Calculated properties

cubic diamond (C), Li(C) center | HSE06 (remark: the host's gap may be too narrow) | E(+/0) - E_VBM 0.92 eV | E_CBM - E(+/0) 4.38 eV | E(0/-) - E_VBM 2.39 eV | E_CBM - E(0/-) 2.91 eV | E(-/2-) - E_VBM 3.29 eV | E_CBM - E(-/2-) 2.00 eV
2H-MoSe2 [P63/mmc], As(Se) center | HSE06 (remark: may be too deep; not checked against measurements) | E(0/-) - E_VBM 0.17 eV | E_CBM - E(0/-) 1.24 eV
CdI2-type HfS2, B(Hf) center | G0W0@r2SCAN + r2SCAN+rVV10 relaxation energies (remark: not converged with the cell's size; not checked against measurements) | E(+/-) - E_VBM 0.53 eV
In_Mo defect in a free-standing 2H-MoTe2 monolayer | dielectric-dependent range-separated hybrid r2SCAN (remark: such values missed their lab check) | E(-/2-) - E_VBM 1.67 eV | E_CBM - E(-/2-) 0.23 eV | (-1/-2) charge transition level relative to the vacuum level -3.73 eV
N on O's site in amorphous In-Ga-Zn oxide (In:Ga:Zn = 3:1:1), at an O site originally bonded to Zn at 1.92 Å, In at 2.06 Å, In at 2.08 Å | HSE06 (remark: a learned potential made the glass; not checked against measurements, and a related check on crystals missed; one site in one model) | E(+/-) - E_VBM 1.50 eV
Pt-site Pd in free-standing 1T-PtS2 single layer | r2SCAN+rVV10 + spin-orbit coupling (remark: such values missed their lab check) | E(0/-) - E_VBM 2.05 eV | E_CBM - E(0/-) -0.04 eV | (0/-1) charge transition level relative to the vacuum level -4.54 eV
beta-SiC, Co(i) center | r2SCAN with HSE06 band edges (remark: a lower state may be missing; less sure for a partly filled d or f shell) | E(+/0) - E_VBM 1.41 eV | E_CBM - E(+/0) 0.82 eV | E(0/-) - E_VBM 1.80 eV | E_CBM - E(0/-) 0.43 eV
interstitial O in amorphous In-Ga-Zn oxide (In:Ga:Zn = 1:4:1), at a site where it rests at charge 0 as a peroxide ion, with O bonded to Ga at 2.03 Å, Ga at 2.10 Å, and O bonded to Zn at 2.03 Å, In at 2.17 Å, In at 2.25 Å | HSE06 (remark: a learned potential made the glass; not checked against measurements, and a related check on crystals missed; one site in one model) | E(0/2-) - E_VBM 1.51 eV
Si, Cu(Si) center | r2SCAN with HSE06 band edges (remark: less sure for a partly filled d or f shell; a charge may not be stable; this method missed its lab check) | E(-/2-) - E_VBM 1.07 eV | E_CBM - E(-/2-) 0.07 eV [measured: Si (Fd-3m): defect level below the conduction band = 0.16 eV (for Cu, double acceptor, substitutional)]
monoclinic ZrO2, Pd(Zr) center, lowest formation energy configuration for each q | HSE06 (remark: not checked against measurements) | E(-/2-) - E_VBM 2.37 eV | pressure coefficient of the (-1/-2) transition level relative to the valence band maximum 13 meV/GPa | d[E_C − ε(-1/-2)]/dP -16 meV/GPa
substitutional W on the N site (W_N) in freestanding monolayer h-BN | dielectric-dependent range-separated hybrid r2SCAN (remark: such values missed their lab check) | E(+/0) - E_VBM 1.86 eV | (+1/0) charge transition level relative to the vacuum level -5.99 eV | E(0/-) - E_VBM 5.37 eV | (0/-1) charge transition level relative to the vacuum level -2.48 eV
GaN, Ru(i) center, lowest formation energy configuration for each q | r2SCAN (remark: the spin is unsure; not checked against measurements) | E(2+/0) - E_VBM 1.91 eV | pressure coefficient of the (+2/0) transition level relative to the valence band maximum 22 meV/GPa | d[E_C − ε(+2/0)]/dP 13 meV/GPa
B-Nb2O5, P(O) center, Wyckoff position 4e, coordinated by 2 Nb at 1.93 Å on average | r2SCAN with HSE06 band edges + a polaron self-interaction correction (remark: a charge may not be stable; the host's gap is unsure; this method missed its lab check) | E(5+/4+) - E_VBM 3.19 eV | E_CBM - E(5+/4+) 0.87 eV
baddeleyite-type HfO2, Sr(Hf) center, total magnetic moment 0 μB for q = 0 and 1 μB for q = -1, metastable configuration at q = 0 | HSE06 (remark: one charge is never the lowest (negative U)) | E(0/-) - E_VBM 1.17 eV | E_CBM - E(0/-) 4.55 eV
alpha-Al2O3, Ar(i) center | HSE06 (remark: the carriers may be the host's own; a lower state may be missing; the host's gap may be too narrow; this method missed its lab check) | E(0/2-) - E_VBM 7.74 eV | E_CBM - E(0/2-) 0.37 eV
β-Si3N4 [P63/m], Li on Si's site | G0W0@r2SCAN + r2SCAN relaxation energies (remark: an unsure finite-size correction; the host's gap may be too narrow; not converged with the cell's size; not checked against measurements) | E(2-/3-) - E_VBM 2.50 eV